{"compound": "MgGaSn", "space_group": "I4mm", "method": "r2SCAN", "Sn 5p orbital occupancy per atom": 2.7, "DOS-weighted average of E − EF over occupied Sn 5p states [eV]": -3.40}
{"compound": "InAuEu", "space_group": "Pnma, orthorhombic", "method": "r2SCAN", "Eu 5d projected DOS at the Fermi level (states/eV per Eu atom)": 0.44, "Eu 4f projected DOS at the Fermi level (states/eV per Eu atom)": 0.53, "Au 5d projected DOS at the Fermi level (states/eV per Au atom)": 0.062, "In 5s projected DOS at the Fermi level (states/eV per In atom)": 0.040, "In 5p projected DOS at the Fermi level (states/eV per In atom)": 0.57}
{"compound": "SnIrEr", "space_group": "P-62m, hexagonal", "method": "r2SCAN", "Er 5d orbital occupancy per atom": 2.1, "DOS-weighted average of E − EF over occupied Er 5d states [eV]": -2.70, "Ir 5d orbital occupancy per atom": 8.1, "DOS-weighted average of E − EF over occupied Ir 5d states [eV]": -2.52, "Sn 5s orbital occupancy per atom": 1.3, "DOS-weighted average of E − EF over occupied Sn 5s states [eV]": -8.01}
{"compound": "TlMnBr3", "space_group": "Pnma", "method": "HSE06", "largest unsigned sphere-projected magnetic moment among manganese sites [μ_B]": 4.52}
{"compound": "Tl2TiS3", "space_group": "P21/m", "method": "r²SCAN+rVV10", "first-neighbor distance r(Ti–S) [Å]": 2.32, "first-neighbor distance r(Tl–S) [Å]": 2.91}
{"compound": "AuRh3Ca2", "space_group": "R-3m, rhombohedral", "method": "r2SCAN", "logarithmic derivative of the magnetic moment with respect to volume": 5.37, "modulus of hydrostatic compression [GPa]": 123}
{"compound": "Tb5CsS8", "space_group": "C2/m, monoclinic", "method": "r²SCAN+rVV10", "electron DOS mass mde [m_0]": 0.93, "effective DOS Nc (T = 300 K) [cm^-3]": 2.2e+19, "energy difference between the first and second conduction bands [eV]": 0.39, "mh* [m_0]": 1.5, "hole density-of-states effective mass [m_0]": 2.3, "effective DOS Nv (T = 300 K) [cm^-3]": 8.6e+19}
{"compound": "SnAlCr6", "space_group": "R-3, rhombohedral", "method": "r2SCAN", "DOS at EF [per eV per atom]": 0.53}
{"compound": "Cs2SiIBr5", "space_group": "I4mm, tetragonal", "method": "r²SCAN+rVV10", "distance to the convex hull [meV/atom]": 36, "E_coh per atom [eV per atom]": 3.01, "calculated density [g/cc]": 4.41, "formation energy with SOC [eV per atom]": -1.313}
{"compound": "Hf4CuInN2", "space_group": "P-6m2", "method": "r2SCAN", "Vzz(Cu) [×10²¹ V/m²]": -9.58, "asymmetry parameter η of the Cu EFG tensor": 0.00, "abs(CQ) for Cu [MHz]": 51.0, "highest ν_NQR(Cu) [MHz]": 25.5, "Vzz(In) [×10²¹ V/m²]": -21.9, "asymmetry parameter η of the In EFG tensor": 0.00}
{"compound": "PtCs2", "space_group": "P63/mmc, hexagonal", "method": "r²SCAN shifted to the HSE06 gap + spin-orbit coupling", "refractive index extrapolated to infinite wavelength": 2.65, "ε_inf": 7.04, "n at 589 nm": 3.59, "long-wavelength birefringence": 0.097, "birefringence value (Δn) at λ = 589 nm": 0.253, "direct absorption edge (α = 1 μm⁻¹) [eV]": 2.10}
{"compound": "Al14V", "space_group": "P42/mnm, tetragonal", "method": "r2SCAN", "colour parameter L*": 91, "a* (CIELAB colour)": 0.00, "b* (CIELAB color)": -2, "C* value in CIELAB color space": 2}
{"compound": "ZnCr2PaO8", "space_group": "F222", "method": "r²SCAN+U", "Vzz(Zn) [×10²¹ V/m²]": 2.69, "asymmetry parameter η of the Zn EFG tensor": 0.13, "abs(CQ) for Zn [MHz]": 7.94, "highest ν_NQR(Zn) [MHz]": 2.37}
{"compound": "BiInSe2", "space_group": "C2/m", "method": "r²SCAN+rVV10", "reflectivity (450 nm) [%]": 42, "reflectivity (550 nm) [%]": 38, "reflectivity (633 nm) [%]": 36, "reflectivity (650 nm) [%]": 36}
{"compound": "SnCd2S4", "space_group": "I-4, tetragonal", "method": "r²SCAN+rVV10", "Cd 4d orbital occupancy per atom": 10, "centre of gravity of the occupied Cd 4d states with respect to the top of the valence band [eV]": -7.55, "Sn 5s orbital occupancy per atom": 1.2, "centre of gravity of the occupied Sn 5s states with respect to the top of the valence band [eV]": -8.19, "Sn 5p orbital occupancy per atom": 2.0, "S 3p orbital occupancy per atom": 4.9}
{"compound": "UKCl6", "space_group": "C2, monoclinic", "method": "r²SCAN+U", "spacing between the uppermost valence band and the next one of like spin [eV]": 0.28, "magnitude of the VBM offset between spin channels [eV]": 0.32}
{"compound": "In3NiMg3Ge2", "space_group": "P-62m, hexagonal", "method": "r2SCAN", "bulk elastic modulus [GPa]": 67}
{"compound": "Sr2NbO4", "space_group": "I4/mmm", "method": "HSE06", "computed Eg [eV]": 0.0}
{"compound": "CuLiP3O9", "space_group": "P212121, orthorhombic", "method": "r²SCAN+U", "max. atomic-sphere spin moment ms [μ_B]": 0.78, "splitting between spin-up and spin-down bands averaged over the top 1 eV of filled states [eV]": 0.009, "mean spin-splitting energy over the first 1 eV of the unoccupied bands [eV]": 0.001, "altermagnetic stabilisation energy, min E_other − min EAM [meV per magnetic atom]": 0.0}
{"compound": "Zn8Au2Rh", "space_group": "C2/m, monoclinic", "method": "r2SCAN", "interband imaginary permittivity ε″ at 0.5 eV": 100, "interband imaginary permittivity ε″ at 0.75 eV": 59, "interband imaginary permittivity ε″ at 1 eV": 35, "interband imaginary permittivity ε″ at 1.25 eV": 25, "interband imaginary permittivity ε″ at 1.5 eV": 22, "interband imaginary permittivity ε″ at 2 eV": 15}
{"compound": "Mg5SrGe3", "space_group": "Cmcm, orthorhombic", "method": "r2SCAN", "ρλ product along the least favorable axis [×10⁻¹⁶ Ω m²]": 740}
{"compound": "NpY5N6", "space_group": "C2/m, monoclinic", "method": "r2SCAN", "E_form [eV per atom]": -1.9}
{"compound": "Ir5MoV4", "space_group": "P4/mmm, tetragonal", "method": "r2SCAN", "plasma frequency [eV]": 6.01, "Fermi velocity vF (rms) [×10⁵ m/s]": 5.09, "λ × ρ0 [×10⁻¹⁶ Ω m²]": 7.67, "minimum plasma frequency [eV]": 4.98, "Drude plasma energy (maximum over directions) [eV]": 6.47, "ρ0λ along the best axis [×10⁻¹⁶ Ω m²]": 6.42}
{"compound": "RaSr2P2O8", "space_group": "R-3m, rhombohedral", "method": "r²SCAN + spin-orbit coupling", "valence-band spin splitting [meV]": 0.00, "linear-in-k valence-band spin-splitting parameter [eV Å]": 0.00, "spin splitting ΔCB [meV]": 0.00, "k-linear conduction-band spin-splitting coefficient [eV Å]": 0.00}
{"compound": "Y6P2Se3S", "space_group": "C2/m, monoclinic", "method": "r2SCAN", "Y 4d projected DOS at the Fermi level (states/eV per Y atom)": 0.51, "P 3p projected DOS at the Fermi level (states/eV per P atom)": 0.060, "Se 4p projected DOS at the Fermi level (states/eV per Se atom)": 0.068, "S 3p projected DOS at the Fermi level (states/eV per S atom)": 0.039}
{"compound": "Al2CO", "space_group": "R-3m, rhombohedral", "method": "r2SCAN", "average electron effective mass [m_0]": 0.32}
{"compound": "Mg3O7C2", "space_group": "I-42m, tetragonal", "method": "r2SCAN", "C 2p orbital occupancy per atom": 1.4, "centre of gravity of the occupied C 2p states with respect to the top of the valence band [eV]": -6.74, "O 2p orbital occupancy per atom": 5.0, "centre of gravity of the occupied O 2p states with respect to the top of the valence band [eV]": -3.59}
{"compound": "BaCuCmO2(BO3)", "space_group": "P4bm, tetragonal", "method": "r2SCAN", "hole effective mass in the ab plane [m_0]": 0.43}
{"compound": "NiWHf2", "space_group": "P4/mmm, tetragonal", "method": "r2SCAN", "unscreened Drude plasma frequency ħω_p [eV]": 5.10, "lowest bare plasma energy over all polarisations [eV]": 4.38, "energy of the lowest plasmon mode [eV]": 12.67, "plasmonic figure of merit −ε′/ε″ at 633 nm": 0.14, "solar absorptivity of the opaque material [%]": 40, "VLT (10 nm film) [%]": 25}
{"compound": "La3RuTe2", "space_group": "I4/mmm", "method": "r²SCAN+rVV10", "colour parameter L*": 63, "a* (CIELAB colour)": 0.00, "b* (CIELAB color)": -8, "C* value in CIELAB color space": 8}
{"compound": "GaZnHfSc", "space_group": "P4mm, tetragonal", "method": "r2SCAN", "ρλ product along the least favorable axis [×10⁻¹⁶ Ω m²]": 51.1, "degree of transport spin polarisation [%]": -9}
{"compound": "Be8OsMo3", "space_group": "P3m1, trigonal", "method": "r2SCAN", "Mo 4d orbital occupancy per atom": 5.1, "DOS-weighted average of E − EF over occupied Mo 4d states [eV]": -2.79, "Os 5d orbital occupancy per atom": 6.7, "DOS-weighted average of E − EF over occupied Os 5d states [eV]": -3.61}